{"formula": "cobalt disilicide", "sg": "Fm-3m", "case": "randomly distributed substitutional Al on Si sites, Si-site fraction 9%, overall site fraction 5.8/100", "xc": "PBEsol", "RMS atomic displacement from lattice sites [Å]": 0.04, "largest principal lattice strain in any cell vs. the perfect crystal at the same volume (±2 points) [%]": 0.3}
{"formula": "molybdenum", "sg": "Im-3m", "case": "randomly distributed substitutional Pt on Mo sites, defect-to-lattice-site ratio 3.0:100", "xc": "PBEsol", "RMS atomic displacement from lattice sites [Å]": 0.04, "largest principal lattice strain in any cell vs. the perfect crystal at the same volume (±2 points) [%]": 0.1}
{"formula": "tungsten", "sg": "Im-3m", "case": "randomly distributed substitutional Cu on W sites, defect-to-lattice-site ratio 6.0:100", "xc": "PBEsol", "RMS atomic displacement from lattice sites [Å]": 0.03, "largest principal lattice strain in any cell vs. the perfect crystal at the same volume (±2 points) [%]": 0.1}
{"formula": "copper", "sg": "Fm-3m", "case": "randomly distributed substitutional W on Cu sites, defect-to-lattice-site ratio 2.9:100", "xc": "PBEsol", "RMS atomic displacement from lattice sites [Å]": 0.04, "largest principal lattice strain in any cell vs. the perfect crystal at the same volume (±2 points) [%]": 0.6}
{"formula": "nickel monoaluminide", "sg": "Pm-3m", "case": "randomly distributed substitutional Cu on Ni sites, Ni-site fraction 50%, overall site fraction 25.0/100", "xc": "PBEsol", "RMS atomic displacement from lattice sites [Å]": 0.05, "largest principal lattice strain in any cell vs. the perfect crystal at the same volume (±2 points) [%]": 0.3}
{"formula": "CoAl", "sg": "Pm-3m", "case": "randomly placed Al atoms on Co sites, 6.1 per 100 lattice sites, or 12% of the Co sites, begun with parallel moments", "xc": "PBEsol", "RMS atomic displacement from lattice sites [Å]": 0.09, "largest principal lattice strain in any cell vs. the perfect crystal at the same volume (±2 points) [%]": 0.4}
{"formula": "ruthenium", "sg": "P6_3/mmc", "case": "randomly distributed substitutional Hf on Ru sites, defect-to-lattice-site ratio 3.1:100", "xc": "PBEsol", "RMS atomic displacement from lattice sites [Å]": 0.04, "largest principal lattice strain in any cell vs. the perfect crystal at the same volume (±2 points) [%]": 0.2}
{"formula": "rhodium", "sg": "Fm-3m", "case": "randomly distributed substitutional Cu on Rh sites, defect-to-lattice-site ratio 12.0:100", "xc": "PBEsol", "RMS atomic displacement from lattice sites [Å]": 0.02, "largest principal lattice strain in any cell vs. the perfect crystal at the same volume (±2 points) [%]": 0.1}